Calculated properties

| compound | symmetry | method | result |
|---|---|---|---|
| trigonal La2Zn2InGa | No. 156 | DFT (r2SCAN) | Ga 4p electron count per atom (filled states) 2.6; DOS-weighted average of E − EF over occupied Ga 4p states -1.78 eV |
| monoclinic Ag2CuP2O7 | No. 15 | r2SCAN+U | O 2p electron count per atom (filled states) 5.1; occupied O 2p band center relative to the valence band maximum -4.26 eV |
| CaRhPtSi2 | I-4m2 | DFT (r2SCAN) | Rh 4d electron count per atom (filled states) 8.5; DOS-weighted average of E − EF over occupied Rh 4d states -3.37 eV; Pt 5d electron count per atom (filled states) 9.0; DOS-weighted average of E − EF over occupied Pt 5d states -4.72 eV; Si 3p electron count per atom (filled states) 3.1; DOS-weighted average of E − EF over occupied Si 3p states -4.15 eV |
| orthorhombic Co5Ni | No. 38 | DFT (r2SCAN) | Co 3d electron count per atom (filled states) 7.8; DOS-weighted average of E − EF over occupied Co 3d states -2.77 eV; Ni 3d electron count per atom (filled states) 8.8; DOS-weighted average of E − EF over occupied Ni 3d states -2.50 eV |
| triclinic Mg4Ag2Zn2Ga | No. 2 | DFT (r2SCAN) | Ga 4p electron count per atom (filled states) 3.5; DOS-weighted average of E − EF over occupied Ga 4p states -3.07 eV |
| Cu3Al2(SeO3)6 | P21/c | r2SCAN+U | O 2p electron count per atom (filled states) 5.0; occupied O 2p band center relative to the valence band maximum -3.19 eV |
| rhombohedral CsMo6Se7 | No. 148 | DFT (r2SCAN) | Cs 5p electron count per atom (filled states) 6.0; DOS-weighted average of E − EF over occupied Cs 5p states -8.70 eV; Mo 4d electron count per atom (filled states) 5.1; DOS-weighted average of E − EF over occupied Mo 4d states -2.44 eV; Se 4p electron count per atom (filled states) 4.5; DOS-weighted average of E − EF over occupied Se 4p states -3.15 eV |
| Ti5Rh6Ge | P2/m | DFT (r2SCAN) | Ge 4p electron count per atom (filled states) 3.0; DOS-weighted average of E − EF over occupied Ge 4p states -4.52 eV |
| tetragonal YAu2Ga2 | No. 139 | DFT (r2SCAN) | Ga 4p electron count per atom (filled states) 2.3; DOS-weighted average of E − EF over occupied Ga 4p states -3.77 eV |
| Zr2TiAuO | P4/mmm | DFT (r2SCAN) | Zr 4d electron count per atom (filled states) 3.0; DOS-weighted average of E − EF over occupied Zr 4d states -2.38 eV; Ti 3d electron count per atom (filled states) 2.8; DOS-weighted average of E − EF over occupied Ti 3d states -1.68 eV; Au 5d electron count per atom (filled states) 9.5; DOS-weighted average of E − EF over occupied Au 5d states -5.22 eV |
| rhombohedral Ti5CO2N2 | No. 166 | DFT (r2SCAN) | Ti 3d electron count per atom (filled states) 2.6; DOS-weighted average of E − EF over occupied Ti 3d states -3.72 eV; C 2p electron count per atom (filled states) 3.4; DOS-weighted average of E − EF over occupied C 2p states -4.19 eV; O 2p electron count per atom (filled states) 5.0; DOS-weighted average of E − EF over occupied O 2p states -7.09 eV |
| orthorhombic Y2CoRhAl | No. 44 | DFT (r2SCAN) | Al 3p electron count per atom (filled states) 2.3; DOS-weighted average of E − EF over occupied Al 3p states -2.78 eV |